formula & theory & result \\
\hline
film of Ca on InAs (100) & r²SCAN & specific interfacial energy -3.65 J/m2 \\
film of YIn$_3$ on AlN (10-10) & r²SCAN & specific interfacial energy 1.81 J/m2 \\
film of Ca$_2$N on β-Ga$_2$O$_3$ (010) & r²SCAN & specific interfacial energy -2.28 J/m2 \\
film of RhBi$_2$ on diamond (100) & r²SCAN & specific interfacial energy 4.65 J/m2 \\
Zr5Ge3 on GaP(001) & r²SCAN & specific interfacial energy 0.03 J/m2 \\
film of ZrCr$_2$ on AlSb (110) & r²SCAN & specific interfacial energy 0.45 J/m2 \\
film of CuSe$_2$ on InAlAs$_2$ (001) & r²SCAN & specific interfacial energy -0.37 J/m2 \\
film of Ti$_3$Pt$_5$ on Ge (100) & r²SCAN & specific interfacial energy 0.83 J/m2 \\
Mo3Ge on Ge(110) & r²SCAN & specific interfacial energy 1.35 J/m2 \\
W on β-Ga2O3(-201) & r²SCAN & specific interfacial energy 1.30 J/m2 \\
film of Na on GaP (110) & r²SCAN & specific interfacial energy -0.14 J/m2 \\
NiSb on AlGaN2(000-1) & r²SCAN & specific interfacial energy 2.01 J/m2 \\
film of Ni$_3$Si on Si (111), with interfacial Zn & r²SCAN & specific interfacial energy 0.52 J/m2 \\
film of Pd$_3$P on AlP (001) & r²SCAN & specific interfacial energy 0.66 J/m2 \\
interphase boundary between Ag and Re & r²SCAN & γ$_{int}$ 1.594 J/m2; ideal work of separation 2.071 J/m2 \\
IrSn2 on InGaP2(001) & r²SCAN & specific interfacial energy 0.75 J/m2 \\
film of Cd on BP (110) & r²SCAN & specific interfacial energy 1.52 J/m2 \\
film of Y$_3$Si$_5$ on InGaAs$_2$ (110) & r²SCAN & specific interfacial energy -0.05 J/m2 \\
film of La on InP (100) & r²SCAN & specific interfacial energy -3.93 J/m2 \\
film of IrSi on Si (110), with interfacial H & r²SCAN & specific interfacial energy 1.14 J/m2 \\
film of Ru$_2$Si on Si (100), with interfacial C & r²SCAN & specific interfacial energy 0.16 J/m2 \\
AuAl2 on ZnO(10-10) & r²SCAN & specific interfacial energy -2.65 J/m2 \\
film of Re$_2$P on ZnO (000-1) & r²SCAN & specific interfacial energy 1.69 J/m2 \\
film of NbGe$_2$ on InGaP$_2$ (110) & r²SCAN & specific interfacial energy 1.05 J/m2 \\